## reaction Ru(tmm)(CO)2* → Ru(tmm)(CO)* + CO* on Ru(0001), tmm: trimethylenemethane
optB88-vdW//rev-vdW-DF2 results
remark: this method puts whole depositions too far uphill
reaction energy with each species adsorbed separately: -0.28 eV

## amorphous Ta$_{2}$O$_{5}$ with 4.7×10¹⁴ OH/cm², bis(acetylacetonato)dicarbonylruthenium adsorbed, 1.27 nm² cell, gas at 10 Pa
transition-state theory on optB88-vdW//r2SCAN+rVV10 results
remark: not checked against measurements; crowded by its periodic images; one patch of a glass that a learned potential made; the slab has a lower form
lg θ$_{eq}$ for molecular adsorption at 250 °C, with no reactions considered: -0.2

## electron-induced loss of a singly charged fluorine cation from gas-phase TiF$_{3}$ leaving neutral TiF$_{2}$ and 2 free electrons
PBE0-D3(BJ)//ωB97X-D3(BJ) results
remark: not checked against measurements
minimum energy thermochemically required for the reaction at 0 K: 23.64 eV

## the aqueous equilibrium [LaF3(H2O)5] ⇌ [LaF3(OH)(H2O)3]⁻ + H2O + H⁺
LC-ωPBE-D3(BJ)/SMD//B3LYP-D4 with no outer waters and a literature proton hydration energy results
remark: the same calculation in ωB97M-V/SMD missed its lab check; the method's mean absolute error on like measurements is 4.1 log units
acid ionization constant (pK_a) at 25 °C: 14.7

## rearranged form of α-cristobalite SiO2(101) with NH2, recoil ejection of O from the surface, kick along the outward normal to the O atom, which has 2 O-Si bonds to the surface and lies 2.29 Å below the highest atom, 1.63 nm² cell at 0 K
r2SCAN+rVV10 on r2SCAN geometries results
remark: not checked against measurements
E$_{removal}$ (neutral O to infinite separation, unrelaxed): 9.54 eV

## NH$_{2}$ on ethylbenzene-modified Mo(110) (1.7 ethylbenzene molecules nm⁻²), 1.75 nm² cell, PhEt: ethylbenzene
r2SCAN+rVV10//rev-vdW-DF2 results
remark: the same calculation in rev-vdW-DF2 missed its lab check on clean surfaces; the search may have missed a lower arrangement of the layer
ΔE$_{f}$ [NH$_{3}$(g)/H$_{2}$(g) reference]: -1.18 eV

## amorphous phase of In-Ga-Zn-O with 2:2:1 cation stoichiometry, O atom (of those within 4 Å) whose 1s level changes most at interstitial H (charge -1)
r2SCAN ΔSCF results
remark: not checked against measurements; a learned potential made the glass; without the cell's charged background, about 0.2 eV higher per unit of positive charge; some sites aren't minima in HSE06; some sites include a lasting rearrangement of the glass; most sites probably have a lower form
ΔE$_{B}$(O 1s) relative to the O average in the defect-free film (mean of 32 sites): -0.37 eV
lowest of 32 site-resolved oxygen 1s binding-energy shifts, with the oxygen mean in the defect-free film taken as zero: -1.00 eV
E$_{b}$(O 1s, highest of 32 sites) − E$_{b}$(O 1s, defect-free film mean): 0.81 eV
O 1s core-level shift (CLS) from the mean O 1s binding energy of the defect-free film, averaged over the 3 sites with 2 In and 1 Ga nearest neighbours: -0.57 eV
O 1s core-level shift (CLS) averaged over the 3 sites with 3 In as bonded neighbours and referenced to the mean O binding energy in the defect-free film: -0.61 eV
O 1s core-level shift (CLS) from the mean O 1s binding energy of the defect-free film, averaged over the 3 sites with 3 In and 1 Ga nearest neighbours: -0.22 eV

## ruthenium aluminide [Pm$\bar{3}$m], suspended 1.52 nm diameter [110]-oriented nanowire, 58 atoms per repeat, as Al29Ru29
PBEsol on rescaled r2SCAN geometries results
remark: functionals differ widely on its moments
highest atom-resolved magnetic moment: 0.27 μB
minimum local magnetic moment (negative if antiparallel to the largest): -0.02 μB
Σμ_i over all atoms in the 58-atom cell: 1.38 μB